{"formula": "LiCN4H2O", "case": "Si substituting for C in a sheet, 1 in 4", "xc": "HISS", "remark": "doubtful", "EA [eV]": 1.3}
{"formula": "Mg4 Ni1 Zn1", "sg": "Fmmm", "case": "point defect Ga_Zn, 1 of 4 replaced", "xc": "HISS", "mean density of states in a window of roughly ±0.4 eV centred on EF [states/eV per atom]": 0.296}
{"formula": "cubic perovskite BaMoO3", "sg": "Pm-3m", "xc": "r2SCAN+SOC", "mean density of states in a window of roughly ±0.4 eV centred on EF [states/eV per atom]": 0.408}
{"formula": "C54-titanium disilicide", "case": "point defect Cd_Si, dopant: Cd, 25%", "xc": "rSCAN", "mean density of states in a window of roughly ±0.4 eV centred on EF [states/eV per atom]": 0.700}
{"formula": "Au1 Hf4 Ir1", "sg": "P4/mmm", "case": "(110) slab, 4.6-Å-thick slab", "xc": "LDA", "remark": "doubtful: it includes the strain energy of another functional's geometry", "surface energy γ [J/m^2]": 2.3}
{"formula": "Al3 Ni1 Pt1 Rh1", "sg": "P4mm", "case": "(110) slab, 4.1-Å-thick slab", "xc": "SevenNet-0 (machine-learned potential)", "surface energy γ [J/m^2]": 1.4}
{"formula": "Co2 Ga4 Ir1 Ni1", "sg": "R-3m", "xc": "PBEsol+DMFT", "largest long-lived d-shell local moment in the paramagnetic state [Bohr magnetons]": 0.425, "maximum equal-time d-shell moment [Bohr magnetons]": 1.411, "quasiparticle mass renormalization": 1.608}
{"formula": "As1 P1 V1 W1", "sg": "Pmn21", "case": "(010) slab, 17.1-Å-thick slab", "xc": "rMS-RPBEl", "mean density of states in a window of roughly ±0.2 eV centred on EF [states/eV per atom]": 0.552}
{"formula": "barium disilicide", "sg": "P4332", "observed": "BaSi2 (Pnma): band gap 1.3 eV", "xc": "sX-LDA", "remark": "doubtful: the gap is so narrow that the bands may be crossed or inverted", "calculated E_gap [eV]": 0.1}
{"formula": "Cu4 Ge1", "sg": "P4/nbm", "xc": "WC", "remark": "doubtful: it includes the strain energy of another functional's geometry", "ΔEf [eV per atom]": 0.1}
{"formula": "Au4 Rh1 Y5", "sg": "P4/mmm", "case": "(101) slab, 10.3-Å-thick slab", "xc": "PET-OMAD-S (machine-learned potential)", "surface energy γ [J/m^2]": 1.2}
{"formula": "Au1 Cs1 P1 Rb1", "sg": "Ama2", "xc": "PET-MAD-S 1.6 (machine-learned potential)", "volume per atom [Å³/atom]": 33}